Simulation summary

layered hexagonal phase of AlN containing zinc at 8.33% and titanium at 8.33% of the cation sites, constrained to stay flat, pinned to the wurtzite polymorph's (0001) surface mesh, biaxial in-plane strain of -2%, cation disorder from a single Al$_{40}$Zn$_4$Ti$_4$N$_{48}$ SQS by PBEsol (remark: not checked against measurements) -> energy relative to the wurtzite film 470.5 meV per formula unit
layered hexagonal phase of GaN containing zinc at 8.33% and zirconium at 8.33% of the cation sites, constrained to stay flat, pinned to the wurtzite polymorph's (0001) surface mesh, biaxial in-plane strain of -2%, cation disorder from a single Ga$_{40}$Zn$_4$Zr$_4$N$_{48}$ SQS by r2SCAN (remark: not checked against measurements) -> energy relative to the wurtzite film 536.4 meV per formula unit
layered hexagonal phase of AlN containing calcium at 16.7% and hafnium at 16.7% of the cation sites, constrained to stay flat, pinned to the wurtzite polymorph's (0001) surface mesh, biaxial in-plane strain of 0%, cation disorder from a single Al$_{32}$Ca$_8$Hf$_8$N$_{48}$ SQS by HSE06 on r2SCAN+rVV10 geometries (remark: not checked against measurements) -> energy relative to the wurtzite film 316.7 meV per formula unit
vacancy-compensated Zr-doped AlN in the layered hexagonal phase, kept flat, with 6.25% Zr and 2.08% vacancies per cation site, pinned to the wurtzite polymorph's (0001) surface mesh, biaxial in-plane strain of -1%, cation disorder from a single Al$_{44}$Zr$_3$N$_{48}$ SQS by r2SCAN (remark: not checked against measurements) -> energy relative to the wurtzite film 402.1 meV per formula unit
layered hexagonal phase of AlN containing calcium at 8.33% and hafnium at 8.33% of the cation sites, constrained to stay flat, pinned to the wurtzite polymorph's (0001) surface mesh, biaxial in-plane strain of +2%, cation disorder from a single Al$_{40}$Ca$_4$Hf$_4$N$_{48}$ SQS by r2SCAN (remark: not checked against measurements) -> energy relative to the wurtzite film 243.8 meV per formula unit
vacancy-compensated Zr-doped Al$_{0.75}$Sc$_{0.25}$N in the layered hexagonal phase, kept flat, with 6.25% Zr and 2.08% vacancies per cation site, pinned to the wurtzite polymorph's (0001) surface mesh, biaxial in-plane strain of +1%, cation disorder from a single Al$_{32}$Sc$_{12}$Zr$_3$N$_{48}$ SQS by LDA (remark: not checked against measurements) -> energy relative to the wurtzite film 105.3 meV per formula unit
layered hexagonal phase of AlN containing magnesium at 16.7% and titanium at 16.7% of the cation sites, constrained to stay flat, pinned to the wurtzite polymorph's (0001) surface mesh, biaxial in-plane strain of -3%, cation disorder from a single Al$_{32}$Mg$_8$Ti$_8$N$_{48}$ SQS by LDA (remark: not checked against measurements) -> energy relative to the wurtzite film 464.9 meV per formula unit
layered hexagonal (held flat) AlN with Mg on 16.7% of the cation sites and Zr on 16.7% of the cation sites, clamped to the wurtzite phase's (0001) plane at -3% biaxial strain, one quasi-random Al32Mg8Zr8N48 cell by HSE06 on r2SCAN+rVV10 geometries (remark: not checked against measurements) -> energy relative to the wurtzite film 466.2 meV per formula unit
layered hexagonal phase of GaN containing zinc at 8.33% and hafnium at 8.33% of the cation sites, constrained to stay flat, pinned to the wurtzite polymorph's (0001) surface mesh, biaxial in-plane strain of +2%, cation disorder from a single Ga$_{40}$Zn$_4$Hf$_4$N$_{48}$ SQS by r2SCAN+rVV10 (remark: not checked against measurements) -> energy relative to the wurtzite film 359.3 meV per formula unit
vacancy-compensated Hf-doped Al$_{0.75}$Sc$_{0.25}$N in the layered hexagonal phase, kept flat, with 6.25% Hf and 2.08% vacancies per cation site, pinned to the wurtzite polymorph's (0001) surface mesh, biaxial in-plane strain of 0%, cation disorder from a single Al$_{32}$Sc$_{12}$Hf$_3$N$_{48}$ SQS by r2SCAN+rVV10 (remark: not checked against measurements) -> energy relative to the wurtzite film 196.7 meV per formula unit
layered hexagonal phase of GaN containing zinc at 8.33% and titanium at 8.33% of the cation sites, constrained to stay flat, pinned to the wurtzite polymorph's (0001) surface mesh, biaxial in-plane strain of -2%, cation disorder from a single Ga$_{40}$Zn$_4$Ti$_4$N$_{48}$ SQS by r2SCAN (remark: not checked against measurements) -> energy relative to the wurtzite film 566.7 meV per formula unit
held-flat layered hexagonal Al$_{0.75}$Sc$_{0.25}$N with 6.25% O substituting on the anion sublattice and 2.08% charge-compensating vacancies on the cation sublattice, pinned to the wurtzite polymorph's (0001) surface mesh, biaxial in-plane strain of +3%, cation disorder from a single Al$_{35}$Sc$_{12}$N$_{45}$O$_3$ SQS by PBEsol (remark: not checked against measurements) -> energy relative to the wurtzite film 76.1 meV per formula unit